Calculated properties

Formula & Method & Remark & Thermodynamic threshold (T = 0 K) [eV] \\
\hline
the gas-phase dissociative ionization e⁻ + SiH(NMe2)3 → Si(NMe2)3⁺ + H + 2 e⁻ & ωB97M-V//ωB97X-D3(BJ) & not checked against measurements & 8.83 \\
the gas-phase dissociative ionization e⁻ + MnOCl2 → MnCl2⁺ + O + 2 e⁻ & PBE0-D3(BJ)//ωB97X-D3(BJ) & not checked against measurements & 12.88 \\